Simulation summary

Crystal  Space group  Case  Method  Surface energy [J/m²]
ZnSnN2  R3m, no. 160  (11-20) surface, 3.4 Å thick film  DFT-PBE  0.95
AlB2-type MgB2  P6/mmm  (11-20) surface, 6.2 Å film  PET-MAD-S 1.6 (machine-learned potential)  2.48